DFT results

Compound  Symmetry  Case  Functional  Remark  Result
bare Si(100) in the p(2×2) buckled-dimer reconstruction  -  C atom (in C4H10Ga; bonded to 3 H and C; one of 2 alike) of reacted GaEt3 (split into C4H10Ga (on Si) and C2H5 (on Si)), surface coverage 0.85 nm⁻²  HSE06 ΔSCF on r²SCAN+rVV10 geometries  its lab check passed, but had no case like this; other products may be lower  core-level C 1s binding energy (from the vacuum level of the adsorbate-free surface, calibrated to one measured line) 289.48 eV
gaseous NiCl2(SMe2)⁻  -  doublet, anion of: dichloro(dimethyl sulfide)nickel  ωB97X-D3(BJ)  -  zero-point energy 2.167 eV
Si(001) with an overlayer of SiO2 (model 2)  -  Si atom (bonded to 1 O at 1.64 Å and 3 Si at 2.44 to 2.48 Å; 1.4 Å from the defect's centre; 1.3 Å into the Si from the interface) at an O vacancy (charge 0; 0.9 Å into the Si from the interface) in a stack  PBEsol ΔSCF on HSE06 geometries  atoms' shifts narrowly missed their lab check; one small model of the interface; the frozen core made Si's shifts 12% too large in test molecules  core-level Si 2p binding-energy shift (relative to the same atom without the defect) -0.48 eV; initial-state part of the Si 2p shift (relative to the same atom without the defect) -0.05 eV; final-state (screening) part of the Si 2p shift (relative to the same atom without the defect) -0.43 eV
Re3Ge7  #63  crystal structure from r²SCAN, cell edges a, b, c in order of increasing length  LAK  -  mean Fermi velocity 2.87 ×10⁵ m/s
bare (100) face of TiN  -  C atom (bonded to 3 H and C) of intact adsorbed EtI, surface coverage 0.86 nm⁻²  RPBE ΔSCF on r²SCAN+rVV10 geometries  not checked against measurements  core-level C 1s binding-energy shift (relative to C bonded to 3 H and C in gaseous EtI, after adding the adsorbate-free surface's work function) -2.24 eV
extra Ba atom in OSG (SiCOH) in which one quarter of the bridges are CH2  -  total charge +2, EF halfway between the band edges, sample mean over cells with the metal at each cell's lowest-energy site  r²SCAN+rVV10 on r²SCAN geometries  not checked against measurements; the glass is a bond-switching model  solution energy (against bulk Ba) -1.61 eV; solution energy (against a free Ba atom) -3.81 eV
gaseous PtBr4  -  name: platinum tetrabromide  B2GP-PLYP-D3(BJ)//ωB97X-D3(BJ)  not checked against measurements  anion vertical detachment energy 4.55 eV
AlN(10-10), with one OH on each top Al and one H on each top N, after adsorbing 1.1 HF per nm²  -  0.93 nm^2 surface supercell  r²SCAN+rVV10  a rebuilt layer, which a real surface needn't reach; from a provisional projection; the starting surface has a lower form  mean H-N ICOHP (added H bonded to 1 N) -8.78 eV; mean H-N bond order ICOBI (added H bonded to 1 N) 0.90
5-coordinate surface site on α-AlF3(01-12)  -  reaction Al* + 3 F* + 3 HCl(g) → Al vacancy + AlCl3(g) + 3 HF(g) at a top Al atom (originally bonded to 5 F), 1.92 nm^2 surface supercell  HSE06-D3(BJ)//r²SCAN+rVV10  r2SCAN+rVV10 missed its lab check on which materials etch  overall reaction energy per atom removed 5.70 eV
reconstructed fluorinated monoclinic ZrO2(-111) surface bearing F, after replacement of 2.3 O atoms per nm² with 2 F each  -  1.33 nm^2 surface supercell  r²SCAN+rVV10  a rebuilt layer, which a real surface needn't reach; from a provisional projection  mean F-Zr ICOHP (added F bonded to 2 Zr) -3.79 eV; mean F-Zr bond order ICOBI (added F bonded to 2 Zr) 0.42
a-SiO2 (4.1 OH/nm²)  -  reaction CF3COOH → O2CCF3* + H* (opening one of the surface's Si-O bonds), simulation cell cross-section 1.45 nm²  optB88-vdW//r²SCAN+rVV10  r2SCAN+rVV10 missed its lab check on barriers; a lower path may exist; one patch of a glass that a learned potential made; the slab has a lower form  activation barrier (from the adsorbed state) 1.58 eV; transition-state energy (relative to the separated reactants) 0.46 eV
amorphous In2O3  -  -  DD-PBE0  a learned potential made the glass; larger cells give narrower gaps  calculated gap with tail states 2.61 eV
Fe–Au pair (neutral atoms, isolated)  -  screened-to-unscreened ratio of the internuclear potential, for the lowest state found  scalar-relativistic r²SCAN  not checked against measurements  screening function (1.4 Å apart) 0.00119; screening function (1.5 Å apart) 0.000783; screening function (1.6 Å apart) 0.000469; screening function (1.8 Å apart) 9.07e-05; screening function (2 Å apart) -9.45e-05; screening function (2.2 Å apart) -0.000177
aqueous [Co(C2H4NO2)(H2O)4]⁺  -  octahedral, quartet, ligand bound by 1 amine N and 1 carboxyl O; ligand, in any protonation state: glycinate  B3LYP-D4/C-PCM with no outer waters  -  O-H bond length of the most positive H 0.971 Å; zero-point energy 440.0 kJ/mol; coordination number of Co 6
m-HfO2 (100) slab in vacuum (P21/c, 6 cation layers)  -  1 HF adsorbed on each surface per 27 Å² cell  HSE06 on r²SCAN+rVV10 geometries  this method missed its lab check; sensitive to the arrangement of H; the k-mesh can miss a band edge  ionisation energy (from the bulk band edge, mean of both faces) 9.10 eV
one Zn atom on free-standing monolayer 1H-MoS2 with two neighbouring S vacancies in the upper face  -  -  RPBE on r²SCAN+rVV10 geometries  not checked against measurements; assumes that the spin changes freely  barrier to pass through the sheet from where it lands (from above) 3.60 eV; barrier to pass through the sheet from where it lands (from below) 3.44 eV
hydrogen interstitial (H_i) in a-In-Ga-Zn-O with In:Ga:Zn = 4:2:3  -  averaged over sites  r²SCAN  a learned potential made the glass; not checked against measurements; the RPA puts such levels lower in energy; some of its traps are shallow in r2SCAN, and may ionise in a larger cell  transition level below conduction band (+1/-1) -0.96 eV; transition level below conduction band (+1/-1, after any downhill hop at each charge) -0.99 eV
HfAl  Cmcm  antisite disorder, long-range order parameter 0.00, where 1 is ordered and 0 random  PBEsol  the lattice partly rebuilt itself on relaxing; a cell changed shape, which a film might not allow  shortest distance from Al to the nearest Al 2.50 Å; shortest distance from Al to the nearest Hf 2.63 Å; shortest distance from Hf to the nearest Hf 2.76 Å
Pca2₁ Hf0.5Zr0.5O2  -  (001) film with εxx = εyy = -3% in the film plane, one Hf16Zr16O64 SQS supercell, homogeneous reversal, former spacer layers carrying the polarization afterwards and former polar layers acting as spacers  r²SCAN  not checked against measurements  switching barrier 67.9 meV per formula unit; spontaneous polarization (half the charge switched along c) 62.4 μC/cm²
gas-phase reaction GaH2(NEt2) → GaH3 + EtN=CHMe  -  -  ωB97M(2)//PBE0-D3(BJ)  not checked against measurements  reaction enthalpy at 298 K 127.2 kJ/mol
amorphous Al2O3 on an amorphous InGa3Zn2O8 substrate  -  model's 25 Al atoms bonded to five O in the amorphous Al2O3 in a stack  PBEsol on HSE06 geometries  atoms' shifts narrowly missed their lab check; one small model of the interface; the frozen core made Al's shifts 12% off in test molecules  mean initial-state Al 2p binding-energy shift (relative to the mean line inside the amorphous Al2O3) 0.19 eV; lowest initial-state Al 2p binding-energy shift (relative to the mean line inside the amorphous Al2O3) -0.46 eV; highest initial-state Al 2p binding-energy shift (relative to the mean line inside the amorphous Al2O3) 1.05 eV
wurtzite cadmium selenide  -  Al on the Cd site, growth conditions chosen to minimise the dopant's formation energy, chemical potentials of -0.44 eV (Al) and 0 eV (Cd) referenced to the elements  r²SCAN+rVV10 with HSE06 band edges + a hydrogenic model with r²SCAN's band mass  not checked against measurements  formation energy with Fermi level at valence band top (charge 0) 0.21 eV
non-crystalline SiOCN with 11 atom % H (represented by Si40O40N18C10H14)  -  reaction Si-O + H2 → Si-H + H-O of one molecule with one Si-O bond, a single 1.67 Å bond, picked for its low TS energy, between the attacked Si (bound to 3 O, 1 C) and the leaving O (bound to 2 Si, bond angle 158°)  rev-vdW-DF2 on r²SCAN+rVV10 geometries  the same calculation in r2SCAN+rVV10 missed its lab check on reaction energies; the glass is a bond-switching model  reaction energy (from the free gas and the empty glass, negative if favourable) 1.06 eV
MoSi2  I4/mmm  C11b structure, in tension along [101], other stresses relaxed  r²SCAN  -  transverse strain (perpendicular to the load and to [010], at 1% tensile strain) -0.1 %; transverse strain (perpendicular to the load and to [010], at 2.5% tensile strain) -0.3 %; transverse strain (perpendicular to the load and to [010], at 5% tensile strain) -0.6 %; transverse strain (perpendicular to the load and to [010], at 7.5% tensile strain) -0.8 %; transverse strain (perpendicular to the load and to [010], at 10% tensile strain) -1.1 %